Calculated properties

| compound | space group | theory | computed minimum direct band gap [eV] | computed band-gap energy (incl. SOC) [eV] |
|---|---|---|---|---|
| ordered CdTe$_{0.75}$Se$_{0.25}$ | I-42m | HSE06 | 1.49 | 1.24 |